Computed values

bare Ge(100), with buckled dimers (p(2×2)) versus amorphous SiO2 with 4.1 OH per nm², initial uptake of Ge2H6 with no inhibitor, precursor at 10 Pa; transition-state theory on HSE06-D3(BJ)//r2SCAN+rVV10 (no better than guessing on published processes) (remark: r2SCAN+rVV10 missed its lab check on sticking probabilities; first steps on ideal surfaces, not a film's selectivity; one patch of a glass that a learned potential made; the slab has a lower form; this approach missed its lab check on selectivity; uptake on bare Ge is rough); log10 of the ratio of the uptake rate on bare Ge to that on SiO2 at 400 °C: 11.0; log10 of the ratio of the uptake rate on bare Ge to that on SiO2 at 500 °C: 9.6; log10 of the ratio of the uptake rate on bare Ge to that on SiO2 at 600 °C: 7.9